DFT results

[r2SCAN] La4PN2 (Cmcm) (remark: metallic, and in good metals electrons carry most of the heat): bulk over shear modulus = 1.97, longitudinal sound speed = 4.52 km/s, transverse sound speed = 2.49 km/s, mean sound speed = 2.77 km/s, Debye temperature = 292 K, minimum lattice thermal conductivity = 0.66 W/(m K)
[r2SCAN] Ti2NiPdCu2In2 (P-4m2): elastic constant (C11) = 233 GPa, elastic constant (C12) = 73.0 GPa, elastic constant (C13) = 137 GPa, elastic constant (C33) = 170 GPa, elastic constant (C44) = 81.7 GPa, elastic constant (C66) = 20.9 GPa
[r2SCAN+rVV10] Cs2SrEuSb2 (P-4m2): electron density of states mass = 0.47 m_e, effective density of conduction states at 300 K = 8e+18 per cm³, distance to the next conduction band of its spin = 0.01 eV, distance to the next valence band of its spin = 0.00 eV
[r2SCAN shifted to the HSE06 gap] Rb3CuPd2F9 (C2/m): refractive index at long wavelengths = 1.83, electronic permittivity = 3.35, refractive index at 589 nm = 1.94, birefringence at long wavelengths = 0.073, birefringence at 589 nm = 0.082, Abbe number = 8.6